Within r2SCAN meta-GGA, half-Heusler MgAuSn (F-43m) is found to have a volumetric mass density of 8.47 g/cc, a signed distance to the hull of all other phases (positive above) of -61 meV/atom, an atomisation energy per atom of 3.25 eV atom⁻¹ and a density of states at the Fermi level of 0.33 per eV per atom. Within r2SCAN meta-GGA, SrMg9Ag2 (I41/amd) is found to have a volumetric mass density of 3.10 g/cc, a signed distance to the hull of all other phases (positive above) of -1 meV/atom, an atomisation energy per atom of 2.04 eV atom⁻¹ and a density of states at the Fermi level of 0.48 per eV per atom.